First-principles data

Q: What does RPBE give for Bi<sub>2</sub>PtZr<sub>6</sub> [P-62m]?
A: The RPBE ΔE<sub>ads</sub>(*H) is -1.12 eV.

Task: estimate the RPBE result for the AlCoFe<sub>6</sub> (100) surface [P4/mmm] (slab: large).
Answer: RPBE ΔE<sub>ads</sub>(*H) -0.596 eV

Q: What does RPBE give for the (110) surface of zinc-blende ZnSe [F-43m]?
A: The RPBE ΔE<sub>ads</sub>(*H) is 1.79 eV.

Q: What does RPBE give for the Zr<sub>2</sub>B (0001) surface [R-3m]?
A: The RPBE ΔE<sub>ads</sub>(*H) is -1.053 eV.

Task: estimate the RPBE result for the In<sub>2</sub>GeTe (110) surface [I-42d] (remark: relaxed again to a volume 10% larger than its try's).
Answer: RPBE ΔE<sub>ads</sub>(*H) 0.33 eV

Q: What does RPBE give for the Ni<sub>7</sub>Gd<sub>3</sub>B<sub>2</sub> (0001) surface [P6<sub>3</sub>/mmc]?
A: The RPBE ΔE<sub>ads</sub>(*H) is -0.79 eV, the RPBE ΔE<sub>ads</sub>(*O) is -2.59 eV and the RPBE adsorption energy difference E<sub>ads</sub>(H) − E<sub>ads</sub>(O) is 1.80 eV.

Task: estimate the RPBE result for the (110) surface of inverse spinel MgGa2O4 [Imma].
Answer: RPBE ΔE<sub>ads</sub>(*H) -1.16 eV

Task: estimate the RPBE result for the Ga<sub>3</sub>Nb<sub>2</sub> (101) surface [Fdd2].
Answer: RPBE ΔE<sub>ads</sub>(*H) -0.48 eV, RPBE ΔE<sub>ads</sub>(*N) -1.38 eV and RPBE adsorption energy difference E<sub>ads</sub>(H) − E<sub>ads</sub>(N) 0.901 eV

Q: What does RPBE give for the ZrCs<sub>2</sub>As<sub>2</sub> (010) surface [Ibam] (remark: relaxed again to a volume 9% larger than its try's)?
A: The RPBE ΔE<sub>ads</sub>(*H) is 0.73 eV.

Q: What does RPBE give for the Pb<sub>2</sub>InZnBa (112) surface [I4mm] (remark: relaxed again to a volume 8% larger than its try's)?
A: The RPBE ΔE<sub>ads</sub>(*H) is 0.19 eV, the OH adsorption energy using the revised PBE functional of Hammer, Hansen and Nørskov is -0.54 eV and the RPBE adsorption energy of H relative to that of OH is 0.73 eV.

Task: estimate the RPBE result for the Rh<sub>5</sub>BaAs<sub>3</sub> (001) surface [Cmcm].
Answer: RPBE ΔE<sub>ads</sub>(*H) -0.64 eV, RPBE ΔE<sub>ads</sub>(*O) 0.32 eV and RPBE adsorption energy difference E<sub>ads</sub>(H) − E<sub>ads</sub>(O) -0.96 eV

Task: estimate the RPBE result for the Dy<sub>11</sub>S<sub>16</sub> (110) surface [P2<sub>1</sub>2<sub>1</sub>2].
Answer: RPBE ΔE<sub>ads</sub>(*H) -0.88 eV

Task: estimate the RPBE result for monoclinic Nd$_{3}$CuGe$_{3}$(20$\bar{1}$) surface [C2/m].
Answer: RPBE ΔE<sub>ads</sub>(*H) -0.21 eV, CH<sub>3</sub> adsorption energy using the revised PBE functional of Hammer, Hansen and Nørskov 0.60 eV and RPBE adsorption energy of H relative to that of CH<sub>3</sub> -0.81 eV

Q: What does RPBE give for the Bi<sub>2</sub>ZnCa (105) surface [I4/mmm]?
A: The RPBE ΔE<sub>ads</sub>(*H) is 0.10 eV.

Task: estimate the RPBE result for Mo<sub>5</sub>W<sub>4</sub> [I4/mmm].
Answer: RPBE ΔE<sub>ads</sub>(*H) -0.63 eV, RPBE ΔE<sub>ads</sub>(*N) -1.68 eV and RPBE adsorption energy difference E<sub>ads</sub>(H) − E<sub>ads</sub>(N) 1.04 eV

Task: estimate the RPBE result for Nb<sub>2</sub>C (niobium hemicarbide) [P-3m1] (remark: −1.11 eV on another face).
Answer: RPBE ΔE<sub>ads</sub>(*H) -1.31 eV

Task: estimate the RPBE result for the InZn<sub>3</sub>La (110) surface [Cmme] (remark: relaxed again to a volume 8% larger than its try's).
Answer: RPBE ΔE<sub>ads</sub>(*H) -0.08 eV

Task: estimate the RPBE result for the lacunar spinel Mo<sub>4</sub>AlS<sub>8</sub> (110) surface [F-43m].
Answer: RPBE ΔE<sub>ads</sub>(*H) -0.13 eV

Q: What does RPBE give for the Cd<sub>2</sub>Sr (011) surface [Imma] (remark: relaxed again to a volume 9% larger than its try's)?
A: The RPBE ΔE<sub>ads</sub>(*H) is 0.02 eV.

Task: estimate the RPBE result for hexagonal pentatitanium trisilicide.
Answer: RPBE ΔE<sub>ads</sub>(*H) -1.20 eV

Task: estimate the RPBE result for the Sn<sub>4</sub>Ti<sub>7</sub> (02-21) surface [R-3m] (slab: large).
Answer: RPBE ΔE<sub>ads</sub>(*H) -1.12 eV, RPBE ΔE<sub>ads</sub>(*O) -3.06 eV and RPBE adsorption energy difference E<sub>ads</sub>(H) − E<sub>ads</sub>(O) 1.93 eV

Q: What does RPBE give for the CuTi<sub>2</sub> (001) surface [I4/mmm] (slab: large)?
A: The RPBE ΔE<sub>ads</sub>(*H) is -0.65 eV.

Q: What does RPBE give for the AlLaSi<sub>2</sub> (10-12) surface [P-3m1]?
A: The RPBE ΔE<sub>ads</sub>(*H) is -0.23 eV.

Task: estimate the RPBE result for the Cu<sub>4</sub>Sc<sub>3</sub>Si<sub>4</sub> (121) surface [Immm].
Answer: RPBE ΔE<sub>ads</sub>(*H) -0.372 eV

Q: What does RPBE give for the Fe<sub>5</sub>Ge (0001) surface [P-3m1]?
A: The RPBE ΔE<sub>ads</sub>(*H) is -0.35 eV, the CO adsorption energy using the revised PBE functional of Hammer, Hansen and Nørskov is -1.16 eV and the RPBE adsorption energy of H relative to that of CO is 0.81 eV.

Q: What does RPBE give for the CaF2-type cobalt disilicide (111) surface?
A: The RPBE ΔE<sub>ads</sub>(*H) is -0.379 eV, the CO adsorption energy using the revised PBE functional of Hammer, Hansen and Nørskov is -1.33 eV and the RPBE adsorption energy of H relative to that of CO is 0.95 eV.

Q: What does RPBE give for the (20-1) surface of Zr2PtSi2 [C2/m] (slab: large)?
A: The RPBE ΔE<sub>ads</sub>(*H) is -0.676 eV.

Task: estimate the RPBE result for the (100) surface of DyCu4Al8 [I4/mmm].
Answer: RPBE ΔE<sub>ads</sub>(*H) -0.42 eV

Task: estimate the RPBE result for the AuPrGe (10-12) surface [P6<sub>3</sub>mc].
Answer: RPBE ΔE<sub>ads</sub>(*H) -0.53 eV, CO adsorption energy using the revised PBE functional of Hammer, Hansen and Nørskov -0.64 eV and RPBE adsorption energy of H relative to that of CO 0.11 eV

Q: What does RPBE give for the (110) surface of Ni3V2O8 [Cmce]?
A: The RPBE ΔE<sub>ads</sub>(*H) is -0.79 eV, the RPBE ΔE<sub>ads</sub>(*S) is 0.44 eV and the RPBE adsorption energy difference E<sub>ads</sub>(H) − E<sub>ads</sub>(S) is -1.22 eV.

Task: estimate the RPBE result for the fcc iridium (111) surface.
Answer: RPBE ΔE<sub>ads</sub>(*H) -0.31 eV, RPBE ΔE<sub>ads</sub>(*O) 0.90 eV and RPBE adsorption energy difference E<sub>ads</sub>(H) − E<sub>ads</sub>(O) -1.21 eV

Task: estimate the RPBE result for the half-Heusler CdCuSb (210) surface.
Answer: RPBE ΔE<sub>ads</sub>(*H) 0.24 eV, OOH adsorption energy using the revised PBE functional of Hammer, Hansen and Nørskov 3.631 eV and RPBE adsorption energy of H relative to that of OOH -3.39 eV